{"compound": "nickel phosphorus trisulfide (NiPS3)", "space_group": "C2/m", "method": "r²SCAN", "net magnetic moment μ [Bohr magnetons per atom]": 0.0}
{"compound": "Hf3Ti2Ga3", "space_group": "P63/mcm", "system": "(0001)-plane biaxial strain: +0.8%", "method": "r²SCAN", "net magnetic moment μ [Bohr magnetons per atom]": 0.2}
{"compound": "MnFePtNi", "space_group": "Pmmm", "system": "+3% uniaxial strain along [001]", "method": "GGA-PBEsol", "net magnetic moment μ [Bohr magnetons per atom]": 0.0}
{"compound": "ReSeTe", "space_group": "P-6m2", "method": "LDA", "net magnetic moment μ [Bohr magnetons per atom]": 0.1}
{"compound": "Mn6GaSn", "space_group": "P-6m2", "system": "-0.8% uniaxial strain along [0001]", "method": "GGA-PBEsol", "net magnetic moment μ [Bohr magnetons per atom]": 1.0}
{"compound": "Ca2FeMoSb4", "space_group": "P-4m2", "system": "at 6 gigapascals", "method": "GGA-PBE", "net magnetic moment μ [Bohr magnetons per atom]": 0.3}
{"compound": "barium iron niobate (Ba2FeNbO6)", "space_group": "Amm2", "system": "(001)-plane biaxial strain: +1.6%", "method": "GGA-PBEsol", "net magnetic moment μ [Bohr magnetons per atom]": 0.4}
{"compound": "MgMnO2", "space_group": "R-3m", "method": "LDA", "remark": "not the ground state", "net magnetic moment μ [Bohr magnetons per atom]": 1.2}
{"compound": "vanadium ditelluride (VTe2)", "system": "2D sheet, fixed TaTe2 cell", "method": "LDA", "net magnetic moment μ [Bohr magnetons per atom]": 0.3}
{"compound": "FePdB2", "space_group": "I-4m2", "method": "GGA-PBEsol", "net magnetic moment μ [Bohr magnetons per atom]": 0.2}
{"compound": "BaCr2O4", "space_group": "Pmn21", "method": "r²SCAN", "net magnetic moment μ [Bohr magnetons per atom]": 0.0}
{"compound": "SnFe3Ge2", "space_group": "P-6m2", "system": "ferromagnetic configuration", "method": "r²SCAN", "net magnetic moment μ [Bohr magnetons per atom]": 1.1}